Simulation summary

| Formula | Space group | measured | Theory | Remark | Result |
|---|---|---|---|---|---|
| RhSeCl | P3m1 | - | HSE | - | theoretical minimum direct energy gap 2.40 eV |
| Au$_3$Rb$_5$S$_4$ | C2, no. 5 | - | r2SCAN+rVV10 | - | G 5 GPa; E-modulus 14 GPa |
| BaSrIrH5 | P-4m2 | - | r²SCAN | - | magnetic moment per atom 0.00 μB/atom |
| bismuth(III) oxide | Pnma, no. 62 | Bi2O3 (α (bismite), P21/c): density 9.371 g/cm³ (298 K, X-ray density) | r2SCAN+D4 | - | volumetric mass density 9.58 g/cc; energy above the convex hull of competing phases 48 meV/atom |
| Ba$_5$Sb$_3$H | P6$_3$/mcm, no. 193 | - | GGA-PBE | - | magnetic moment per atom 0.00 μB/atom |
| MgAu2S2 | I-42d | - | HSE | - | theoretical minimum direct energy gap 2.65 eV |
| TiSiS | P4/nmm, no. 129 | - | r²SCAN | - | magnetic moment per atom 0.00 μB/atom |
| TiRhLiO$_4$ | Pm, no. 6 | - | r²SCAN | - | magnetic moment per atom 0.00 μB/atom |
| Na2CoO3 | C2/m, #12 | - | r2SCAN+U | - | maximum on-site magnetic moment 1.00 μ_B; saturation magnetization 0.00 T; energy change from FM to the most stable non-FM ordering -16.3 meV per magnetic atom |
| ZnBaS$_2$ | P3$_1$21, no. 152 | - | HSEsol | - | theoretical minimum direct energy gap 3.85 eV; volumetric mass density 4.20 g/cc; energy above the convex hull of competing phases 60 meV/atom |
| Rh$_2$EuGe$_2$ | I4/mmm, no. 139 | - | r²SCAN | - | volumetric mass density 9.11 g/cc; energy above the convex hull of competing phases -113 meV/atom; cohesive energy per atom 5.06 eV per atom; electronic DOS g(E$_F$) 0.49 per eV per atom |
| CdNi$_2$Mg$_5$Sm$_2$ | C2/m, no. 12 | - | GGA-PBEsol | 4f moments left out | magnetic moment per atom 0.00 μB/atom |